Computed values

- Y2IrAuC [P4/mmm]: PET-OMat-S (machine-learned potential) Voigt–Reuss–Hill shear modulus 54.90 GPa, modulus of elasticity (Hill average) 142.5 GPa, elastic stiffness constant C11 193.2 GPa, elastic stiffness constant C12 41.46 GPa, elastic stiffness constant C13 60.29 GPa, elastic stiffness constant C33 414.0 GPa